With PBE, we obtain for ZrWGe2Si2 in C2, monoclinic an atomic volume of 16.2 Å³/atom.